Simulation summary

1T-SnSe2 in P-3m1; HLE17; strong-absorption onset (α = 10 μm⁻¹): 1.762 eV; optical reflectance for 589 nm light: 34.24 %; 589 nm refractive index: 3.615; 589 nm extinction coefficient: 0.832; 193 nm refractive index: 1.672; 193 nm extinction coefficient: 2.617; vs observed: refractive index = 2.88 (along c)
rhombohedral Rb3K2AgBiSb in No. 160; PET-OMAD-S+D3(BJ) (machine-learned potential); GH: 8.40 GPa; Young's modulus (Voigt–Reuss–Hill average): 21.73 GPa; maximum phonon frequency at Γ (simulation cell): 190.2 cm-1; mixing energy relative to Rb3K2AgSb2 and Rb3K2AgBi2 in the R-3m structure: 0.694 meV atom⁻¹; Poisson's ratio (Hill): 0.293; polycrystalline P-wave velocity: 2.529 km s⁻¹
cubic MnPd2Cu in No. 225; LDA; V/N: 13.1 Å^3/atom
cubic Cs2NaRhCl6 in No. 225; PET-OMat-S (machine-learned potential); polycrystalline P-wave velocity: 3.136 km s⁻¹; transverse elastic wave velocity in the polycrystal: 1.703 km s⁻¹; θD from the mean sound velocity: 185.0 K
tetragonal Ni2PtMn in No. 123, with the lattice vectors of Ni2PtPd; r²SCAN; min. optical phonon freq. at Γ (imag. as negative): 136.8 cm-1
cubic Ba2CaSeO6 in No. 225; r2SCAN+D4; V/N: 13.7 Å^3/atom
monoclinic Ga3GeCN3 in No. 6, under 1.5 GPa pressure; r2SCAN+D3(BJ)-ATM; V/N: 11.4 Å^3/atom
trigonal RbLiSnCl6 in No. 149, under 1 GPa pressure; PBEsol; static dielectric constant κ: 5.8